Computed values

EAM (force field) run on A15 Ti3Au, +1.6% biaxial strain in the (001) plane, other dimensions held (remark: without LO-TO splitting) finished: top zone-centre optical mode = 366 cm^-1
r²SCAN run on ZrTaC2 in P4/mmm, +6.75% shear strain between [001] and [110] (remark: without LO-TO splitting) finished: top zone-centre optical mode = 632 cm^-1
SevenNet-l3i5 (machine-learned potential) run on Si3C5 in P-43m, -2.25% biaxial strain in the (001) plane (remark: without LO-TO splitting) finished: top zone-centre optical mode = 867 cm^-1
SevenNet-0 (machine-learned potential) run on CoRh2 in Fm-3m (remark: without LO-TO splitting) finished: top zone-centre optical mode = 229 cm^-1